{"formula": "Zn5Sb", "sg": "R32", "xc": "DFT-PBEsol", "density of electronic states g(E) within roughly 0.2 eV on either side of the Fermi level [states/eV per atom]": 0.284}
{"formula": "hcp Tc", "sg": "P63/mmc", "case": "+2.4% uniaxial strain along [1-100], other dimensions held", "xc": "DFT-PBEsol", "density of electronic states g(E) within roughly 0.2 eV on either side of the Fermi level [states/eV per atom]": 1.032, "average vF [10⁵ m/s]": 4.868, "uniaxial stress σ (positive in tension) [GPa]": 11.59}
{"formula": "AuIn2", "sg": "Fm-3m", "xc": "PBE+D3(BJ)", "density of electronic states g(E) within roughly 0.2 eV on either side of the Fermi level [states/eV per atom]": 0.351, "average vF [10⁵ m/s]": 11.37}
{"formula": "TiSi2C2Sn", "sg": "P3m1", "xc": "DFT-r2SCAN", "density of electronic states g(E) within roughly 0.2 eV on either side of the Fermi level [states/eV per atom]": 0.425}
{"formula": "In2TeS", "sg": "R-3m", "case": "at 1.5 GPa", "xc": "revTPSS", "density of electronic states g(E) within roughly 0.2 eV on either side of the Fermi level [states/eV per atom]": 0.456, "average vF [10⁵ m/s]": 7.570}
{"formula": "RuNi3", "sg": "Pmmn", "xc": "DFT-PBEsol", "density of electronic states g(E) within roughly 0.2 eV on either side of the Fermi level [states/eV per atom]": 1.810}
{"formula": "AgSbTeSe", "sg": "R3m", "xc": "WC", "remark": "doubtful", "density of electronic states g(E) within roughly 0.2 eV on either side of the Fermi level [states/eV per atom]": 0.150}
{"formula": "GeSiCSn", "sg": "P3m1", "xc": "DFT-r2SCAN", "density of electronic states g(E) within roughly 0.2 eV on either side of the Fermi level [states/eV per atom]": 0.405, "average vF [10⁵ m/s]": 7.928}
{"formula": "MoReS2Se2", "case": "sheet", "xc": "rSCAN", "density of electronic states g(E) within roughly 0.2 eV on either side of the Fermi level [states/eV per atom]": 0.453}
{"formula": "Hf2Ag", "sg": "I4/mmm", "case": "same cell size and shape as Hf2Cu", "xc": "DFT-PBEsol", "density of electronic states g(E) within roughly 0.2 eV on either side of the Fermi level [states/eV per atom]": 0.383, "average vF [10⁵ m/s]": 4.931}
{"formula": "Sr2TiRuO6", "sg": "P4/mmm", "xc": "DFT-PBEsol", "density of electronic states g(E) within roughly 0.2 eV on either side of the Fermi level [states/eV per atom]": 0.343, "maximum site-projected spin moment [μ_B]": 0.047}
{"formula": "SrCaAl2O6", "sg": "P4/mmm", "case": "-1.5% [001] uniaxial strain", "xc": "DFT-r2SCAN", "density of electronic states g(E) within roughly 0.2 eV on either side of the Fermi level [states/eV per atom]": 0.610}
{"formula": "Ti3Co3Ge2Si", "sg": "P-6", "xc": "DFT-PBE", "density of electronic states g(E) within roughly 0.2 eV on either side of the Fermi level [states/eV per atom]": 0.752}
{"formula": "GaB3As2Sb2", "sg": "P3m1", "case": "+0.8% [0001] uniaxial strain", "xc": "DFT-PBEsol", "density of electronic states g(E) within roughly 0.2 eV on either side of the Fermi level [states/eV per atom]": 0.058, "total energy per atom referenced to zero strain [meV per atom]": 0.867, "uniaxial stress σ (positive in tension) [GPa]": 1.940}
{"formula": "Fe2PCl", "sg": "P4mm", "case": "-2% [110] uniaxial strain", "xc": "rev-vdW-DF2", "density of electronic states g(E) within roughly 0.2 eV on either side of the Fermi level [states/eV per atom]": 0.633, "average vF [10⁵ m/s]": 2.381, "spin polarisation in the vicinity of the Fermi level [%]": -22.91, "maximum site-projected spin moment [μ_B]": 2.069, "total energy per atom referenced to zero strain [meV per atom]": 3.833, "uniaxial stress σ (positive in tension) [GPa]": -3.706}
{"formula": "Zr2Fe", "sg": "I4/mcm", "case": "+3.38% shear strain between [001] and [110]", "xc": "rev-vdW-DF2", "density of electronic states g(E) within roughly 0.2 eV on either side of the Fermi level [states/eV per atom]": 0.985}
{"formula": "Ga3PBi2", "sg": "Imm2", "xc": "PBE+D3(BJ)", "density of electronic states g(E) within roughly 0.2 eV on either side of the Fermi level [states/eV per atom]": 0.082}
{"formula": "Au3CuSn4", "sg": "P2/m", "xc": "LDA (VWN)", "density of electronic states g(E) within roughly 0.2 eV on either side of the Fermi level [states/eV per atom]": 0.332}
{"formula": "Ba2AuSbS4", "sg": "Pmmm", "xc": "r²SCAN+D3(BJ)", "density of electronic states g(E) within roughly 0.2 eV on either side of the Fermi level [states/eV per atom]": 0.260}
{"formula": "SbFeO3", "sg": "R3c", "case": "no spin", "xc": "PBE+U", "density of electronic states g(E) within roughly 0.2 eV on either side of the Fermi level [states/eV per atom]": 0.558}
{"formula": "PdPt", "sg": "P-3m1", "case": "on the lattice of PdNi", "xc": "vdW-DF2", "density of electronic states g(E) within roughly 0.2 eV on either side of the Fermi level [states/eV per atom]": 1.942, "average vF [10⁵ m/s]": 2.674}
{"formula": "Mn2Ir4HgGe", "sg": "R-3m", "case": "+1.5% biaxial strain in the (0001) plane", "xc": "DFT-r2SCAN", "density of electronic states g(E) within roughly 0.2 eV on either side of the Fermi level [states/eV per atom]": 0.503, "spin polarisation in the vicinity of the Fermi level [%]": 69.24, "maximum site-projected spin moment [μ_B]": 3.781, "total energy per atom referenced to zero strain [meV per atom]": 8.041, "average in-plane stress (tensile positive) [GPa]": 5.700}
{"formula": "Co3PdFe2", "sg": "P3m1", "xc": "DFT-PBE", "density of electronic states g(E) within roughly 0.2 eV on either side of the Fermi level [states/eV per atom]": 0.997, "spin polarisation in the vicinity of the Fermi level [%]": -66.40, "maximum site-projected spin moment [μ_B]": 2.631}
{"formula": "perovskite MgCNi3", "case": "ε_biax = -2.4% in the (001) plane, all other strains zero", "xc": "DFT-PBEsol", "density of electronic states g(E) within roughly 0.2 eV on either side of the Fermi level [states/eV per atom]": 0.832, "total energy per atom referenced to zero strain [meV per atom]": 19.31, "average in-plane stress (tensile positive) [GPa]": -12.80}